Crystal; Symmetry; Functional; Result
monoclinic ScMoO₄Br; C2/m; HSE; "theoretical min. direct gap 3.66 eV; theoretical fundamental gap including spin–orbit effects 3.44 eV"
tetragonal Ba₂CuN₂; I4/mmm; r²SCAN; "Bader volume averaged over Ba sites 26.1 Å^3; Bader volume averaged over Cu sites 20.0 Å^3; Bader volume averaged over N sites 17.7 Å^3"
orthorhombic YPdAl₃; Pnma; r²SCAN; "spectral reflectance R(λ) at 450 nm 49 %; spectral reflectance R(λ) at 550 nm 52 %; spectral reflectance R(λ) at 633 nm 55 %; spectral reflectance R(λ) at 650 nm 54 %"
Gd4TiO4Se4; C2/m; r²SCAN; "electron effective mass mn* (density of states) 1.7 m_e; effective density of states for electrons at T = 300 K 5.5e+19 cm⁻³; gap to the next-higher conduction band in the same spin channel 0.80 eV; hole effective mass mp* 1.1 m_e; m*_DOS,h 3.8 m_e; effective DOS Nv (T = 300 K) 1.9e+20 cm⁻³"